cadmium mercury zinc selenide CdHgZn3Se5 (space group #44), (1 0 0) face, 4.1 Å thick film; LDA; VBM depth below vacuum: 5.54 eV
strontium zirconium titanium oxide Sr2ZrTiO6 (space group #87), (1 0 0) face, 8.4 Å thick film; r²SCAN; VBM depth below vacuum: 6.27 eV
Li2SeI6 (space group #148), sheet, 1 monolayer; rVV10; VBM depth below vacuum: 6.36 eV
CdBr2 (space group P63mc), sheet, 1 layer; mTASK; VBM depth below vacuum: 7.86 eV
barium bismuth oxide BaBi2O6 (space group #162), (10-11) face, 14.8 Å thick film; r²SCAN+rVV10; VBM depth below vacuum: 6.90 eV
strontium hexafluorotitanate (SrTiF6) (space group #225), (1 1 0) face, 9.1 Å thick film; r²SCAN; VBM depth below vacuum: 8.34 eV
calcium magnesium oxide Ca2MgO3 (space group #71), (0 0 1) face, 9.8 Å thick film; PBEsol; VBM depth below vacuum: 3.42 eV
LiBaGaP2 (space group C2/m), (100) surface, 5.4 Å film; PBEsol; VBM depth below vacuum: 3.72 eV
RbPS3 (space group #71), (1 1 0) face, 10.7 Å thick film; r²SCAN; VBM depth below vacuum: 5.41 eV
SnCsFBr2 (space group #11), (0 1 0) face, 8.7 Å thick film; r²SCAN+D3(BJ)+SOC (remark: doubtful: the cells may differ in a second way, such as a distortion that only some of them made, so their differences needn't come from the stated change); VBM depth below vacuum: 5.81 eV
In3NP2 (space group #36), (1 1 0) face, 11.5 Å thick film; vdW-DF-C09; VBM depth below vacuum: 5.20 eV
orthorhombic silver indium diselenide, (1 0 0) face, 11.0 Å thick film; HISS; VBM depth below vacuum: 6.45 eV
Al3GaP2As2 (space group #156), (11-20) face, 5.9 Å thick film; LDA; VBM depth below vacuum: 5.66 eV
AgHS (space group #39), sheet, 4L; rev-vdW-DF2; VBM depth below vacuum: 5.25 eV
Ga2In3P4Sb (space group #160), (11-20) face, 6.2 Å thick film; r²SCAN; VBM depth below vacuum: 5.34 eV
potassium rhodium selenide KRhSe2 (space group #160), (11-20) face, 5.7 Å thick film; WC; VBM depth below vacuum: 3.32 eV